Computed values

Formula & Symmetry & Functional & Mean atomic volume [A^3/atom] \\
\hline
PrCo8P5 & Pmmn & GGA-PBE & 12.2 \\